Relaxed structures from a DFT study of these cases:
- tricarbonyl(trimethylenemethane)ruthenium adsorbed on a full inhibitor layer of aniline (bound by aniline → C6H6N* + ½ H2; 3.7 per nm²) on bare Cu(110)
- the reaction Ru(tmm)(CO)3 → Ru(tmm)(CO)2* + CO* (Ru(tmm)(CO)3 = tricarbonyl(trimethylenemethane)ruthenium) at a full inhibitor layer of aniline (bound by aniline → C6H6N* + ½ H2; 3.7 per nm²) on bare Cu(110)
- the reaction Ru(tmm)(CO)3 → Ru(CO)3* + tmm* (Ru(tmm)(CO)3 = tricarbonyl(trimethylenemethane)ruthenium) at a full inhibitor layer of aniline (bound by aniline → C6H6N* + ½ H2; 3.7 per nm²) on bare Cu(110)
- tricarbonyl(trimethylenemethane)ruthenium adsorbed on a full inhibitor layer of aniline (bound by aniline → C6H6N* + ½ H2; 3.7 per nm²), less one molecule per cell, on bare Cu(110)
- the reaction Ru(tmm)(CO)3 → Ru(tmm)(CO)2* + CO* (Ru(tmm)(CO)3 = tricarbonyl(trimethylenemethane)ruthenium) at a full inhibitor layer of aniline (bound by aniline → C6H6N* + ½ H2; 3.7 per nm²), less one molecule per cell, on bare Cu(110)

They can include metastable forms and reference structures, such as a clean host or a free molecule. Learned potentials proposed many of the starting structures, and made any amorphous part.

A slab (C25Cu72H24N3O3Ru), relaxed in r2SCAN+rVV10 with the first 24 atoms held:
128
Lattice="10.07 0 0 0 10.6809 0 0 0 27.5" pbc="T T F"
Cu 1.259 1.78 6
Cu 3.776 1.78 6
Cu 6.294 1.78 6
Cu 8.811 1.78 6
Cu 1.259 5.34 6
Cu 3.776 5.34 6
Cu 6.294 5.34 6
Cu 8.811 5.34 6
Cu 1.259 8.901 6
Cu 3.776 8.901 6
Cu 6.294 8.901 6
Cu 8.811 8.901 6
Cu 0 0 7.259
Cu 2.518 0 7.259
Cu 5.035 0 7.259
Cu 7.552 0 7.259
Cu 0 3.56 7.259
Cu 2.518 3.56 7.259
Cu 5.035 3.56 7.259
Cu 7.552 3.56 7.259
Cu 0 7.121 7.259
Cu 2.518 7.121 7.259
Cu 5.035 7.121 7.259
Cu 7.552 7.121 7.259
Cu 1.255 1.789 8.479
Cu 3.776 1.787 8.482
Cu 6.3 1.781 8.495
Cu 8.813 1.781 8.496
Cu 1.255 5.344 8.491
Cu 3.776 5.344 8.487
Cu 6.297 5.345 8.49
Cu 8.812 5.348 8.497
Cu 1.255 8.89 8.486
Cu 3.778 8.892 8.482
Cu 6.301 8.897 8.496
Cu 8.81 8.896 8.485
Cu 2.517 0.006 9.724
Cu 5.039 0.01 9.742
Cu 5.04 3.562 9.734
Cu 7.555 3.574 9.748
Cu 7.553 0.001 9.794
Cu 2.512 3.566 9.771
Cu 10.069 3.581 9.784
Cu 0.002 7.11 9.801
Cu 2.524 7.115 9.777
Cu 5.04 7.119 9.78
Cu 7.547 7.105 9.792
Cu 10.067 10.672 9.764
Cu 1.233 1.764 10.964
Cu 3.768 1.8 11.004
Cu 6.304 1.774 11.028
Cu 8.813 1.804 11.013
Cu 3.777 5.307 11.006
Cu 6.294 5.345 11.039
Cu 1.27 5.371 11.033
Cu 1.266 8.894 11.008
Cu 3.776 8.935 10.974
Cu 6.29 8.913 11.026
Cu 8.802 8.869 10.965
Cu 8.831 5.339 11.067
Cu 2.47 0.02 12.126
Cu 5.019 0.033 12.157
Cu 2.523 3.549 12.242
Cu 5.054 3.538 12.154
Cu 7.555 3.551 12.175
Cu 2.564 7.132 12.247
Cu 5.014 7.103 12.229
Cu 10.038 10.668 12.219
Cu 7.544 0.068 12.294
Cu 0.011 3.515 12.271
Cu 0.062 7.142 12.287
Cu 7.523 7.112 12.25
H 2.818 1.274 13.793
N 1.332 3.473 13.801
N 3.835 7.46 13.775
N 8.756 10.214 13.755
H 4.007 4.831 14.026
H 3.82 8.456 13.968
C 8.794 8.86 14.11
C 7.589 8.117 14.205
H 6.651 8.658 14.168
H 1.167 4.36 14.266
C 10.008 8.164 14.318
H 0.864 8.728 14.319
H 9.166 0.128 14.473
C 7.603 6.741 14.513
O 4.942 10.47 14.465
C 2.041 1.269 14.564
C 10.016 6.794 14.638
C 1.266 2.433 14.723
C 8.819 6.08 14.723
H 6.665 6.219 14.674
H 0.895 6.326 14.883
H 8.818 5.022 14.952
C 3.811 5.343 14.968
C 3.728 6.743 14.963
H 2.524 9.997 15.279
C 1.919 0.2 15.442
C 5.343 0.143 15.489
C 0.439 2.5 15.858
O 7.319 3.212 16.039
H 9.937 3.404 16.035
H 3.657 3.535 16.081
C 3.612 4.618 16.13
C 3.508 7.385 16.194
H 3.486 8.469 16.227
C 1.047 0.253 16.521
C 6.892 2.238 16.457
C 0.327 1.431 16.734
Ru 6.039 0.671 17.16
H 0.939 10.087 17.187
C 7.509 10.12 17.159
C 3.342 5.263 17.335
O 8.349 9.349 17.251
C 3.311 6.655 17.357
H 3.339 1.522 17.546
H 9.735 1.514 17.589
C 4.279 1.762 18.029
H 3.781 9.836 18.02
H 4.484 2.81 18.204
H 3.156 4.697 18.239
H 3.124 7.18 18.288
C 4.717 10.117 18.487
C 4.887 0.798 18.891
H 5.242 9.337 19.025
C 6.196 1.137 19.354
H 6.423 2.175 19.563
H 6.757 0.401 19.917

A slab (C25Cu72H24N3O3Ru), relaxed in r2SCAN+rVV10 with the first 24 atoms held:
128
Lattice="10.07 0 0 0 10.6809 0 0 0 27.5" pbc="T T F"
Cu 1.259 1.78 6
Cu 3.776 1.78 6
Cu 6.294 1.78 6
Cu 8.811 1.78 6
Cu 1.259 5.34 6
Cu 3.776 5.34 6
Cu 6.294 5.34 6
Cu 8.811 5.34 6
Cu 1.259 8.901 6
Cu 3.776 8.901 6
Cu 6.294 8.901 6
Cu 8.811 8.901 6
Cu 0 0 7.259
Cu 2.518 0 7.259
Cu 5.035 0 7.259
Cu 7.552 0 7.259
Cu 0 3.56 7.259
Cu 2.518 3.56 7.259
Cu 5.035 3.56 7.259
Cu 7.552 3.56 7.259
Cu 0 7.121 7.259
Cu 2.518 7.121 7.259
Cu 5.035 7.121 7.259
Cu 7.552 7.121 7.259
Cu 1.254 1.788 8.477
Cu 3.776 1.786 8.482
Cu 6.299 1.782 8.495
Cu 8.812 1.783 8.497
Cu 1.255 5.343 8.49
Cu 3.775 5.343 8.487
Cu 6.296 5.345 8.491
Cu 8.812 5.347 8.497
Cu 1.255 8.891 8.487
Cu 3.777 8.893 8.482
Cu 6.3 8.897 8.494
Cu 8.809 8.897 8.485
Cu 2.515 0.008 9.727
Cu 5.039 0.011 9.744
Cu 5.039 3.563 9.737
Cu 7.552 0.004 9.791
Cu 2.512 3.563 9.769
Cu 7.552 3.576 9.75
Cu 10.067 3.579 9.784
Cu 0.001 7.109 9.798
Cu 2.521 7.115 9.782
Cu 5.038 7.12 9.77
Cu 7.546 7.104 9.794
Cu 10.064 10.671 9.766
Cu 1.23 1.76 10.961
Cu 3.771 1.799 11.002
Cu 6.305 1.776 11.03
Cu 8.81 1.802 11.015
Cu 3.775 5.307 11.007
Cu 1.268 5.363 11.031
Cu 6.289 5.351 11.042
Cu 1.264 8.896 11.009
Cu 3.77 8.943 10.972
Cu 6.291 8.917 11.02
Cu 8.802 8.868 10.964
Cu 8.828 5.336 11.067
Cu 2.469 0.026 12.137
Cu 5.021 0.031 12.162
Cu 2.523 3.539 12.236
Cu 5.054 3.546 12.162
Cu 7.555 3.552 12.177
Cu 5.004 7.134 12.207
Cu 10.037 10.668 12.228
Cu 7.546 0.056 12.287
Cu 0.014 3.506 12.27
Cu 0.057 7.135 12.275
Cu 2.554 7.119 12.252
Cu 7.518 7.116 12.256
N 8.753 10.2 13.749
H 2.898 1.251 13.813
N 1.35 3.418 13.805
N 3.784 7.505 13.761
H 3.834 8.503 13.939
H 3.607 4.886 14.042
C 8.796 8.846 14.111
C 7.599 8.094 14.225
H 6.655 8.628 14.207
H 1.148 4.287 14.291
C 10.019 8.158 14.297
H 0.869 8.728 14.279
H 9.122 0.122 14.483
C 2.087 1.208 14.546
C 7.63 6.716 14.524
O 5.06 10.66 14.456
C 10.044 6.785 14.608
C 1.278 2.351 14.697
C 8.852 6.062 14.709
H 6.701 6.182 14.696
H 0.932 6.323 14.828
H 8.861 5.004 14.933
C 3.956 5.392 14.939
C 4.062 6.791 14.922
H 2.606 9.938 15.269
C 1.963 0.121 15.407
C 5.374 0.292 15.521
C 0.399 2.373 15.794
H 9.862 3.256 15.959
H 4.228 3.58 16.025
C 4.311 4.662 16.059
C 4.499 7.429 16.095
H 4.592 8.509 16.112
C 1.043 0.134 16.447
O 7.408 3.28 16.428
C 0.281 1.287 16.646
C 6.866 2.324 16.743
H 0.931 9.958 17.1
C 4.776 5.303 17.206
C 4.857 6.691 17.213
Ru 5.913 0.746 17.275
C 7.376 10.187 17.324
H 3.167 1.518 17.428
O 8.212 9.412 17.405
H 9.657 1.339 17.478
H 3.625 9.827 17.893
C 4.046 1.773 18.008
H 5.082 4.739 18.078
H 5.219 7.206 18.095
H 4.18 2.82 18.241
C 4.503 10.13 18.448
C 4.6 0.802 18.895
H 4.999 9.357 19.022
C 5.853 1.158 19.484
H 6.035 2.195 19.736
H 6.378 0.422 20.082

A slab (C25Cu72H24N3O3Ru), relaxed in r2SCAN+rVV10 with the first 24 atoms held:
128
Lattice="10.07 0 0 0 10.6809 0 0 0 27.5" pbc="T T F"
Cu 1.259 1.78 6
Cu 3.776 1.78 6
Cu 6.294 1.78 6
Cu 8.811 1.78 6
Cu 1.259 5.34 6
Cu 3.776 5.34 6
Cu 6.294 5.34 6
Cu 8.811 5.34 6
Cu 1.259 8.901 6
Cu 3.776 8.901 6
Cu 6.294 8.901 6
Cu 8.811 8.901 6
Cu 0 0 7.259
Cu 2.518 0 7.259
Cu 5.035 0 7.259
Cu 7.552 0 7.259
Cu 0 3.56 7.259
Cu 2.518 3.56 7.259
Cu 5.035 3.56 7.259
Cu 7.552 3.56 7.259
Cu 0 7.121 7.259
Cu 2.518 7.121 7.259
Cu 5.035 7.121 7.259
Cu 7.552 7.121 7.259
Cu 1.253 1.789 8.492
Cu 3.782 1.797 8.491
Cu 6.297 1.794 8.5
Cu 8.812 1.779 8.5
Cu 1.258 5.337 8.495
Cu 3.777 5.339 8.497
Cu 6.294 5.347 8.499
Cu 8.812 5.346 8.482
Cu 1.258 8.896 8.469
Cu 3.779 8.892 8.492
Cu 6.291 8.887 8.507
Cu 8.809 8.899 8.477
Cu 2.53 0.016 9.729
Cu 7.574 3.587 9.743
Cu 10.066 7.121 9.748
Cu 5.044 0.014 9.756
Cu 7.54 0.004 9.759
Cu 2.497 3.568 9.793
Cu 5.037 3.59 9.777
Cu 10.061 3.574 9.794
Cu 2.541 7.098 9.773
Cu 5.031 7.115 9.819
Cu 7.543 7.102 9.796
Cu 10.063 10.657 9.805
Cu 1.339 8.887 10.912
Cu 8.745 8.895 10.943
Cu 1.216 1.719 11.006
Cu 3.749 1.823 10.992
Cu 6.296 1.823 10.971
Cu 8.853 1.751 11.017
Cu 1.261 5.4 11.042
Cu 3.821 8.962 11.005
Cu 3.768 5.289 11.064
Cu 6.278 5.358 11.058
Cu 8.841 5.374 11.058
Cu 6.276 8.912 11.06
Cu 2.507 0.018 12.144
Cu 7.564 3.569 12.15
Cu 5.054 0.143 12.224
Cu 7.602 0.084 12.217
Cu 10.062 3.533 12.249
Cu 0.056 7.233 12.194
Cu 2.46 3.537 12.266
Cu 5.02 3.502 12.286
Cu 5.012 7.067 12.327
Cu 7.538 7.09 12.285
Cu 2.579 7.177 12.252
Cu 0.017 10.324 12.379
N 0.144 8.651 13.601
H 7.519 8.739 13.561
H 2.667 1.162 13.759
N 1.23 3.404 13.808
N 3.751 7.621 13.798
Ru 6.506 1.845 13.878
H 3.96 8.608 13.913
H 1.076 8.667 14.007
C 7.637 3.468 14.105
C 5.326 0.313 14.201
C 8.013 0.679 14.207
H 2.948 5.177 14.195
H 1.015 4.279 14.282
C 7.94 8.023 14.28
C 1.902 1.169 14.548
H 3.937 3.142 14.455
C 9.34 8.05 14.508
C 1.177 2.358 14.734
C 4.973 3.171 14.809
H 5.322 4.207 14.844
O 8.12 4.264 14.808
O 8.787 0.169 14.903
O 4.905 10.199 14.949
H 6.006 7.473 15.028
C 3.011 5.739 15.12
C 3.468 7.055 15.05
C 7.073 7.425 15.204
H 2.456 9.935 15.329
C 1.86 0.143 15.487
C 9.819 7.424 15.672
C 0.46 2.49 15.938
H 0.816 7.42 15.87
C 6.545 1.904 16.054
C 5.167 2.43 16.093
H 9.986 3.411 16.121
H 7.33 2.602 16.342
H 2.32 4.136 16.349
C 2.663 5.16 16.329
C 7.568 6.813 16.34
C 3.601 7.766 16.257
H 3.993 8.77 16.257
H 6.688 0.936 16.532
C 8.946 6.825 16.565
C 1.126 0.279 16.652
C 0.445 1.474 16.878
H 3.187 2.331 16.851
C 4.223 2.042 16.955
H 6.894 6.342 17.044
H 1.101 10.158 17.38
C 2.764 5.878 17.516
H 9.354 6.356 17.454
C 3.245 7.18 17.466
H 4.475 1.381 17.777
H 9.952 1.612 17.794
H 3.357 7.755 18.378
H 2.496 5.419 18.459

A slab (C25Cu72H24N3O3Ru), relaxed in r2SCAN+rVV10 with the first 24 atoms held:
128
Lattice="10.07 0 0 0 10.6809 0 0 0 27.5" pbc="T T F"
Cu 1.259 1.78 6
Cu 3.776 1.78 6
Cu 6.294 1.78 6
Cu 8.811 1.78 6
Cu 1.259 5.34 6
Cu 3.776 5.34 6
Cu 6.294 5.34 6
Cu 8.811 5.34 6
Cu 1.259 8.901 6
Cu 3.776 8.901 6
Cu 6.294 8.901 6
Cu 8.811 8.901 6
Cu 0 0 7.259
Cu 2.518 0 7.259
Cu 5.035 0 7.259
Cu 7.552 0 7.259
Cu 0 3.56 7.259
Cu 2.518 3.56 7.259
Cu 5.035 3.56 7.259
Cu 7.552 3.56 7.259
Cu 0 7.121 7.259
Cu 2.518 7.121 7.259
Cu 5.035 7.121 7.259
Cu 7.552 7.121 7.259
Cu 1.255 1.783 8.473
Cu 3.78 1.775 8.48
Cu 6.303 1.768 8.502
Cu 8.802 1.773 8.493
Cu 1.257 5.34 8.477
Cu 3.778 5.344 8.485
Cu 6.294 5.35 8.486
Cu 8.808 5.348 8.492
Cu 1.258 8.893 8.476
Cu 3.782 8.903 8.494
Cu 6.299 8.911 8.513
Cu 8.805 8.9 8.486
Cu 2.516 0.001 9.747
Cu 5.049 3.551 9.722
Cu 10.068 10.672 9.733
Cu 5.049 0.011 9.79
Cu 2.504 3.554 9.757
Cu 7.546 3.571 9.769
Cu 10.054 3.562 9.769
Cu 0.007 7.12 9.782
Cu 2.527 7.122 9.754
Cu 5.041 7.127 9.795
Cu 7.535 7.12 9.785
Cu 7.559 10.674 9.851
Cu 1.249 1.751 10.975
Cu 3.769 1.811 10.972
Cu 6.305 1.752 11.04
Cu 8.81 1.803 11.005
Cu 1.245 5.345 10.959
Cu 3.773 5.28 10.974
Cu 6.284 5.352 11.03
Cu 8.816 5.36 11.038
Cu 1.289 8.909 11
Cu 3.797 8.927 10.989
Cu 8.802 8.86 10.953
Cu 6.275 8.949 11.068
Cu 10.031 0.003 12.123
Cu 5.036 3.546 12.131
Cu 2.581 0.046 12.197
Cu 0.049 3.563 12.237
Cu 7.569 3.572 12.184
Cu 2.503 7.016 12.166
Cu 7.495 7.123 12.236
Cu 2.531 3.503 12.251
Cu 0.041 7.141 12.259
Cu 4.953 7.085 12.26
Cu 5.011 0.157 12.354
Cu 7.4 0.67 12.964
N 8.936 10.299 13.7
N 1.3 3.848 13.76
N 3.636 7.184 13.766
C 3.801 10.372 13.934
H 1.006 1.26 13.966
H 1.411 4.837 13.956
H 3.315 8.125 13.966
H 6.733 8.838 14.044
C 8.881 8.941 14.005
H 2.699 10.131 13.979
C 7.645 8.249 14.084
H 4.297 9.406 14.054
H 3.975 2.436 14.248
O 7.762 3.247 14.231
H 4.979 4.932 14.269
C 10.06 8.213 14.271
H 0.932 8.751 14.274
H 9.441 0.114 14.432
C 7.203 2.228 14.503
C 7.608 6.892 14.477
H 6.651 6.423 14.677
C 10.01 6.868 14.658
C 8.791 6.2 14.759
C 1.011 1.751 14.939
C 1.19 3.139 14.956
H 0.863 6.388 14.961
C 3.754 6.54 14.998
H 8.759 5.167 15.077
C 4.074 0.49 15.161
C 4.154 1.905 15.183
C 4.526 5.384 15.152
Ru 6.19 1.038 15.568
H 2.553 7.988 16.05
C 0.902 1.023 16.113
H 3.838 2.435 16.073
H 0.787 10.623 16.075
C 1.274 3.771 16.205
C 3.171 7.1 16.15
C 7.494 10.493 16.241
H 1.47 4.836 16.259
H 4.503 9.413 16.342
C 4.78 4.873 16.413
C 4.432 10.495 16.351
H 5.436 4.021 16.499
O 8.215 9.803 16.808
C 6.256 1.916 17.215
H 4.203 0.262 17.311
C 0.962 1.662 17.348
C 1.156 3.039 17.379
C 3.407 6.562 17.407
C 4.229 5.45 17.552
O 6.361 2.436 18.236
H 0.865 1.096 18.266
H 1.228 3.556 18.329
H 2.956 7.026 18.277
H 4.443 5.039 18.531

A slab (C25Cu72H24N3O3Ru), relaxed in r2SCAN+rVV10 with the first 24 atoms held:
128
Lattice="10.07 0 0 0 10.6809 0 0 0 27.5" pbc="T T F"
Cu 1.259 1.78 6
Cu 3.776 1.78 6
Cu 6.294 1.78 6
Cu 8.811 1.78 6
Cu 1.259 5.34 6
Cu 3.776 5.34 6
Cu 6.294 5.34 6
Cu 8.811 5.34 6
Cu 1.259 8.901 6
Cu 3.776 8.901 6
Cu 6.294 8.901 6
Cu 8.811 8.901 6
Cu 0 0 7.259
Cu 2.518 0 7.259
Cu 5.035 0 7.259
Cu 7.552 0 7.259
Cu 0 3.56 7.259
Cu 2.518 3.56 7.259
Cu 5.035 3.56 7.259
Cu 7.552 3.56 7.259
Cu 0 7.121 7.259
Cu 2.518 7.121 7.259
Cu 5.035 7.121 7.259
Cu 7.552 7.121 7.259
Cu 1.249 1.783 8.499
Cu 3.785 1.793 8.483
Cu 6.299 1.792 8.516
Cu 8.807 1.768 8.517
Cu 1.254 5.331 8.49
Cu 3.778 5.335 8.483
Cu 6.298 5.345 8.491
Cu 8.813 5.343 8.482
Cu 1.258 8.899 8.468
Cu 3.783 8.897 8.482
Cu 6.294 8.901 8.511
Cu 8.806 8.911 8.488
Cu 2.527 0.018 9.714
Cu 7.576 3.573 9.747
Cu 2.536 7.097 9.749
Cu 10.061 7.144 9.749
Cu 5.043 0.02 9.769
Cu 7.53 0.02 9.803
Cu 2.507 3.545 9.776
Cu 5.046 3.577 9.776
Cu 10.057 3.552 9.798
Cu 5.037 7.114 9.804
Cu 7.546 7.115 9.782
Cu 10.067 10.659 9.811
Cu 1.328 8.887 10.916
Cu 1.233 1.718 11.037
Cu 3.779 1.808 11.016
Cu 6.295 1.823 11.044
Cu 3.779 5.289 11.005
Cu 1.251 5.388 10.989
Cu 6.294 5.359 11.035
Cu 8.858 5.394 11.029
Cu 3.797 8.926 10.95
Cu 8.716 8.923 10.967
Cu 8.877 1.723 11.068
Cu 6.269 8.901 11.058
Cu 2.529 0.002 12.11
Cu 7.661 3.583 12.133
Cu 2.514 3.527 12.222
Cu 2.515 7.061 12.209
Cu 0.031 7.264 12.203
Cu 5.029 0.096 12.261
Cu 7.525 0.167 12.335
Cu 0.063 3.574 12.257
Cu 5.081 3.55 12.276
Cu 4.97 7.06 12.317
Cu 7.533 7.076 12.259
Cu 10.05 10.326 12.383
H 3.613 8.688 13.515
H 7.551 8.534 13.563
N 3.597 7.689 13.72
N 0.14 8.694 13.651
N 1.357 3.801 13.775
C 5.44 9.991 13.85
H 1.298 1.134 13.896
H 4.048 4.001 13.996
H 1.307 4.783 14.031
H 1.084 8.715 14.03
Ru 6.626 2.312 14.092
C 8.028 3.653 14.096
C 8.003 7.859 14.304
C 5.059 3.954 14.431
C 7.75 0.883 14.607
H 3.825 1.584 14.557
H 5.517 4.924 14.59
C 9.383 8.034 14.563
O 8.655 4.454 14.664
C 1.214 1.62 14.872
C 1.231 3.019 14.926
O 5.695 9.546 14.873
H 6.11 7.148 15.027
C 3.362 7.569 15.093
O 8.359 0.111 15.217
C 4.698 1.676 15.191
H 3.354 5.426 15.16
C 7.175 7.204 15.223
H 3.173 9.696 15.395
C 5.213 2.966 15.474
C 3.289 6.332 15.743
C 9.887 7.497 15.761
H 4.858 0.891 15.918
C 3.175 8.724 15.877
H 1.002 10.461 15.941
C 1.061 0.859 16.021
H 0.869 7.614 15.992
C 6.44 2.978 16.19
C 1.082 3.624 16.184
H 1.045 4.706 16.24
H 6.949 3.914 16.378
C 7.691 6.695 16.4
C 9.053 6.855 16.659
H 6.643 2.172 16.885
H 7.04 6.211 17.118
C 3.116 6.258 17.119
C 2.989 8.645 17.247
C 0.937 1.469 17.264
C 0.948 2.859 17.332
H 3.077 5.281 17.588
H 9.476 6.475 17.583
H 2.847 9.56 17.812
C 2.977 7.409 17.887
H 0.806 0.872 18.158
H 0.832 3.357 18.289
H 2.844 7.345 18.959
